PBEsol+DMFT run on Co2Cu9Sb [P-3m1] (remark: not the ground state) finished: long-time d-shell moment in the paramagnet (maximum over sites) = 1.311 μB, highest instantaneous on-site magnetic moment of the d electrons = 1.713 μB, mass enhancement factor = 3.870
DFT-r2SCAN run on CrV5W2 [I4/mmm], Mo_Cr, 1 in 4 finished: substitution energy E_sub = -0.50 eV
DFT-PBEsol run on Mo5NbTa2 [I4/mmm] finished: lowest ω_opt(Γ) (< 0 if imaginary) = 127.1 cm^-1
DFT-HSE06 run on CrF6La(001) surface [Fm-3m], 8.4 Å film finished: magnetic moment per atom = 0.38 μB/atom
DFT-HSE06 run on In3AlP3As [Amm2] finished: calculated band gap Eg = 1.46 eV
TASK run on dipotassium sulfite [P-3m1], Cl_O, 1 in 18 finished: calculated largest eigenvalue gap in the neighborhood of the Fermi level = 3.396 eV, calculated HOMO-LUMO energy gap ΔEHL = 1.595 eV
DFT-r2SCAN run on VPd6Cu5 [Cmmm], (010) surface, 17.5 Å film finished: D(E) averaged from about 0.2 eV below to about 0.2 eV above EF = 0.509 states/eV per atom
r²SCAN+D3(BJ) run on Hf2S2Se4Zr [C2/m] finished: direction-averaged hole mass mh (harmonic mean) = 0.402 m0
DFT-r2SCAN run on FeCr2O4 [Cmcm], neutral O vacancy (next to 3 Cr and 2 Fe), 42-atom cell finished: D(E) averaged from about 0.4 eV below to about 0.4 eV above EF = 0.213 states/eV per atom, near-EF spin polarization = 4.78 %, total spin magnetic moment of the cell = 0.336 μB, max. atomic spin moment ms = 3.630 μB
DFT-HSE06 run on RbSbTe2 [R-3m], F_i⁰, 28-atom cell, from the pure elements (remark: doubtful: it includes the strain energy of another functional's geometry) finished: defect formation energy = -2.33 eV
DFT-HSE06 run on ordered HgS0.25Te0.75 [P-4m2], Ag_Hg (next to 4 Te), 1 in 16 (remark: doubtful) finished: total spin magnetic moment of the cell = 1 μB
DFT-r2SCAN run on MgCd3Se3Te [P3m1], (11-20) surface, 4.4 Å film finished: ionisation energy = 6.14 eV
r²SCAN+rVV10 run on Hf2PtSe10Sn2 [Cm] finished: average interlayer distance d = 6.210 angstrom
DFT-r2SCAN run on LaGaSe2 [C2], neutral Se-on-Ga antisite, 32-atom cell, from the pure elements finished: defect formation energy = 1.59 eV
DFT-HSE06 run on CuRh2Si [Fm-3m], Pd_Rh, 1 in 16 finished: D(E) averaged from about 0.4 eV below to about 0.4 eV above EF = 0.236 states/eV per atom
TM run on K2BaPtO4 [I-4m2], Bi substituting for Pt, 1 in 4 (remark: doubtful: it includes the strain energy of another functional's geometry) finished: substitution energy E_sub = -0.48 eV
r²SCAN+D3(BJ)+SOC run on Ga4In2SeTe5 [Cm] (remark: doubtful: it includes the strain energy of another functional's geometry) finished: formation energy from the elements = -0.45 eV per atom
r²SCAN+D3(BJ) run on Mg2Pd5Y [I4/mmm] finished: D(E) averaged from about 0.4 eV below to about 0.4 eV above EF = 0.314 states/eV per atom
DFT-PBEsol run on Fe7Ir [P4/mmm], Ni substituting for Ir, 1 in 4 finished: cell parameter a = 4.009 angstrom, c lattice constant = 5.688 angstrom, average distance from the impurity site to the 8 nearest atoms = 2.449 angstrom, change in cell volume per atom = -1.271 %
DFT-PBEsol run on Al3Fe2Ir(101) surface [P4/mmm], 11.0 Å film finished: D(E) averaged from about 0.2 eV below to about 0.2 eV above EF = 0.690 states/eV per atom, near-EF spin polarization = -28.63 %, max. atomic spin moment ms = 2.699 μB
DFT-r2SCAN run on BaWN3 [C2/m], (010) surface, 7.7 Å film finished: ionisation energy = 2.92 eV
DFT-PBEsol run on MgPtRh2 [P4/mmm] finished: D(E) averaged from about 0.4 eV below to about 0.4 eV above EF = 0.873 states/eV per atom
r²SCAN+rVV10 run on Ba3SrO4 [Cmmm] finished: cell volume per atom = 20.0 Å3/atom
PBEsol+DMFT run on FHNiO [R3m] finished: long-time d-shell moment in the paramagnet (maximum over sites) = 1.904 μB, highest instantaneous on-site magnetic moment of the d electrons = 1.928 μB